First-principles data

LDA predicts that a neutral boron monovacancy (V_B) (site 2 of 3) in B₂Mo [#194] (B-rich limit, 48-atom supercell) (remark: doubtful: it includes the strain energy of another functional's geometry) has a formation energy of 0.72 eV. PBE+D3 predicts that neutral antimony on the tellurium site (Sb_Te) (3-fold site) in a sheet of AsSSbTe₂ (+1.6% in-plane biaxial strain, 35-atom supercell, referenced to the pure elements) (remark: doubtful: it includes the strain energy of another functional's geometry) has a formation energy of 0.49 eV. MACE-MPA-0 (machine-learned potential) gives a neutral titanium monovacancy (V_Ti) in O₂Ti [#20] (O-rich limit, 36-atom supercell) a formation energy of 3.94 eV. revPBE+D3(BJ) gives a neutral P interstitial in In3Al2P4As [Cm] (30-atom cell, from the pure elements) (remark: doubtful: it includes the strain energy of another functional's geometry) a formation energy of 3.05 eV.